Formula	Symmetry	System	Functional	Remark	Result
bare Ti(0001) slab	-	surface Ti atom (bonded to H and 9 Ti; level with the adsorbate-free surface's top heavy atom; one of 2 alike) beside the adsorbed product of the step NH3 → NH2* + H* (NH3 dissociates at a bond to H), adsorbed at a surface density of 0.84 × 10¹⁴ per cm²	r²SCAN on r²SCAN+rVV10 geometries	the product may have lower forms	Bader charge of Ti (ground state) -0.02 e; Bader charge of Ti (with the core hole, counting its charge) -0.56 e
hydroxylated (001) surface of anatase TiO2 with 4.7 terminal OH groups per nm²	-	surface Ti atom (bonded to 5 O, and to I of the adsorbate; 1.5 Å below the adsorbate-free surface's top heavy atom) beside reacted SiH2I2 (split into H2ISi (on O) and I (on Ti)), adsorbed at a surface density of 0.78 × 10¹⁴ per cm²	r²SCAN on r²SCAN+rVV10 geometries	the real surface's full reconstruction is left out; other products may be lower	Bader charge of Ti (ground state) 2.25 e; Bader charge of Ti (with the core hole, counting its charge) 2.00 e
RhSi	Pnma	Ti migration by the interstitial mechanism, axes b < a < c	r2SCAN meta-GGA	-	Bader charge of Ti (at the transition state) 1.32 e; magnetic moment of Ti (at the transition state) 0 μB; relaxation volume (at the transition state) 23.0 Å³; shortest Ti-Rh distance (at the transition state) 2.29 Å; shortest Ti-Si distance (at the transition state) 2.38 Å
bare Ir(111)	-	Ti atom (in C6H18N3Ti; bonded to 3 N, and to 3 Ir of the surface) of the adsorbed product of the step Ti(NMe2)4 → Ti(NMe2)3* + NMe2*, coverage 0.98 per nm²	r²SCAN on r²SCAN+rVV10 geometries	the product may have lower forms	Bader charge of Ti (ground state) 1.83 e; Bader charge of Ti (with the core hole, counting its charge) 1.47 e; adsorbate's gain of Bader electrons with the core hole (which overstates the charge transfer) 1.14
Pd2Si	No. 189	Ti(Pd) defect, most stable of the symmetry-inequivalent sites	r2SCAN meta-GGA	-	Bader charge of Ti 1.47 e; magnetic moment of Ti 0.63 μB; relaxation volume 2.8 Å³; shortest Ti-Si distance 2.75 Å; shortest Ti-Pd distance 2.75 Å
Ag	Fm-3m	Ti on Ag's site at the coherent twin boundary on (111)	r2SCAN meta-GGA	-	Bader charge of Ti (on the site nearest the fault plane) 1.31 e; distance from Ti to its nearest atom (on the site nearest the fault plane) 2.889 Å; Bader charge of Ti (far from the fault) 1.31 e; distance from Ti to its nearest atom (far from the fault) 2.897 Å; relaxation volume (far from the fault) 0.3 Å³
bare W(110)	-	Ti atom (bonded to 4 N) of intact adsorbed Ti(NMe2)4, coverage 0.88 per nm²	r²SCAN on r²SCAN+rVV10 geometries	at best metastable, as a reacted form is lower	Bader charge of Ti (ground state) 1.84 e; Bader charge of Ti (with the core hole, counting its charge) 1.45 e; adsorbate's gain of Bader electrons with the core hole (which overstates the charge transfer) 1.14
WC	P-6m2	interstitial Ti	r2SCAN meta-GGA	-	Bader charge of Ti 0.86 e; magnetic moment of Ti 0 μB; relaxation volume 15.9 Å³; shortest Ti-C distance 2.08 Å; shortest Ti-W distance 2.28 Å
bare TiN(100)	-	surface Ti atom (bonded to 5 N, and to C of the adsorbate; 0.1 Å above the adsorbate-free surface's top heavy atom; one of 2 alike) beside the adsorbed product of the step ZnEt* → Zn* + Et* (earlier: ZnEt2 dissociates at its bond to Et), coverage 0.86 per nm²	r²SCAN on r²SCAN+rVV10 geometries	the product may have lower forms	Bader charge of Ti (ground state) 1.93 e; Bader charge of Ti (with the core hole, counting its charge) 1.55 e
MoP	No. 187	Ti(Mo) defect	r2SCAN meta-GGA	-	Bader charge of Ti 1.42 e; magnetic moment of Ti 0 μB; relaxation volume 1.3 Å³; shortest Ti-P distance 2.46 Å; shortest Ti-Mo distance 3.19 Å
stack of HfO2 (monoclinic, (010) orientation) between TiN(001) electrodes with its oxygen content raised by 7.5 atoms/nm²	-	added Ti atom (bonded to 6 O at 1.92 to 2.05 Å; 2.9 Å into the monoclinic HfO2(010) from the electrode's outer plane) at Ti on Hf's site (2.9 Å into the monoclinic HfO2(010) from the electrode's outer plane) in a stack	r2SCAN meta-GGA	one small model of the interface	Bader charge of Ti (ground state) 2.32 e; gain of electrons on the atom with a core hole (in the bands within about 1 eV of the Fermi level) 0.93
CNb	No. 225	diffusion of interstitial Ti	r2SCAN meta-GGA	-	Bader charge of Ti (at the transition state) 1.18 e; magnetic moment of Ti (at the transition state) 0 μB; relaxation volume (at the transition state) 21.5 Å³; shortest Ti-C distance (at the transition state) 1.93 Å; shortest Ti-Nb distance (at the transition state) 2.12 Å